Simulation summary

At the DFT (r2SCAN) level, Sm3NS3 (Pnma) shows a static dielectric constant of 18.6.
At the r²SCAN and r²SCAN+rVV10 level, BiSb3Se6 (P21/m) shows a static dielectric constant of 78.9.
At the DFT (r2SCAN) level, PrOBr (P4/nmm) shows a static dielectric constant of 12.6.
According to DFT (r2SCAN), Na3Ca3InP4 (P63mc) has a static dielectric constant of 14.9.
According to r²SCAN+U and HSE06, SrCa3Mn2O8 (P4mm) has a static dielectric constant of 23.4.
At the r²SCAN and r²SCAN+rVV10 level, InAsS3 (Cmc21) shows a static dielectric constant of 40.5.
At the DFT (r2SCAN) level, SnWO4 (P213) shows a static dielectric constant of 14.7.
At the r²SCAN and r²SCAN+rVV10 level, SrSnOSe (Pnma) shows a static dielectric constant of 14.2.
At the r²SCAN+U and HSE06 level, Rb2Co(H2P2O7)2·2H2O (P-1) shows a static dielectric constant of 5.4.
At the r²SCAN+U and HSE06 level, MnTaO3F (P-1) shows a static dielectric constant of 17.5.
According to r²SCAN and r²SCAN+rVV10, SrAu2SiSe4 (I222) has a static dielectric constant of 17.2.
According to DFT (r2SCAN), Li3AlN2 (Ia-3) has a static dielectric constant of 9.0.
At the r²SCAN+U and HSE06 level, Rb2KCoF6 (C2/m) (remark: has imaginary modes) shows a static dielectric constant of 7.5.
At the r²SCAN and r²SCAN+rVV10 level, PbSbF7 (P-1) shows a static dielectric constant of 19.1.
According to r²SCAN and r²SCAN+rVV10, Rb2Hg3Se4 (Ibam) has a static dielectric constant of 25.7.
According to DFT (r2SCAN), AuScO2 (R-3m) has a static dielectric constant of 13.6.